| Formula | Symmetry | Method | Theoretical E_gap [eV] |
|---|---|---|---|
| ZrTiN2 | P4/mmm | DFT (PBE) | 0.00 |